Computed values

Formula & Space group & Case & Functional & Remark & Result \\
\hline
cubic NpH2 & Fm-3m & - & r2SCAN & - & first-neighbor distance r(Np–H) 2.31 angstrom \\
Cu2O & Pn-3m & Zn on Cu's site next to Zn on Cu's site & HSE06 & the host may rearrange around Zn_Cu–Zn_Cu(-1) & net magnetic moment of the defect with charge -1 1 Bohr magnetons \\
cubic InY3O(111) surface & Pm-3m & Y3In termination above O and, on the other side, O termination above Y3In & r2SCAN & - & average surface energy of the two slab faces 1.05 J/m2; mean direction-averaged surface stress (tensile positive) 0.3 N/m \\
Mg2Cu & Fddd & (010) surface, ending in Mg over Mg2Cu2 & r2SCAN & - & direction-averaged surface stress (tensile positive) 0.7 N/m \\
Ba2LaBiO6 & C2/m & (100) surface, ending in 2 O over LaBi and, on the other side, ending in O over 2 Ba & r2SCAN & - & average surface energy of the two slab faces 0.92 J/m2; energy of filled surface states above the top of the valence band 0.61 eV; surface LUMO depth below the bulk conduction band minimum 0.91 eV; mean direction-averaged surface stress (tensile positive) 0.8 N/m \\
VB2O4 & C2/c & (110) surface, ending in O over B & r²SCAN+U & - & magnetization integrated within the sphere around each topmost V atom 2.16 Bohr magnetons \\
monoclinic FeEr3Si3(010) surface & C2/m & FeEr3Si3 termination above FeEr3Si3 & r2SCAN & - & direction-averaged surface stress (tensile positive) 1.2 N/m \\
2H-NiBaO3 & P63/mmc & - & r2SCAN & - & energy above the convex hull 0.0 meV atom⁻¹; E_coh 5.00 eV atom⁻¹; mass per unit volume 6.13 g cm⁻³ \\